{"formula": "the reaction CH3CC* → CH2CC* + H* on Ru(0001)", "xc": "rev-vdW-DF2", "remark": "this method missed its lab check", "activation energy (E_a) relative to the adsorbed reactant state [eV]": 0.74}
{"formula": "reaction Al(C2H5)(acac)* → Al(acac)* + C2H5* on Al/Co-terminated CoAl(110)", "case": "acac: acetylacetonate", "xc": "rev-vdW-DF2", "remark": "this method missed its lab check; the program warned about an electronic state", "activation energy (E_a) relative to the adsorbed reactant state [eV]": 0.77}
{"formula": "gas-phase ligand-exchange reaction SiH2Cl2 + AlH3 → SiH3Cl + AlH2Cl", "xc": "PW6B95-D3(BJ)//ωB97X-D3(BJ)", "remark": "not checked against measurements", "enthalpy of activation at 298 K (singlet pathway, from separated reactants) [kJ mol⁻¹]": -10.2}
{"formula": "oxidation of the Si–Si bond in the silicon cluster model Si(SiH3)3-SiH3 by HO2⁻ in aqueous solution", "case": "multistep oxidation in 1 M etchant with 3 extra explicit solvent waters", "xc": "r2SCAN-D4/SMD//B3LYP-D4", "remark": "this method missed its lab check", "Gibbs free energy of activation ΔG‡ at 25 °C for the greatest climb from the reactants or any previously reached minimum [kJ mol⁻¹]": 40.6, "log10 of the per-bond transition state theory rate in s⁻¹ at 25 °C in 1 M etchant": 5.7}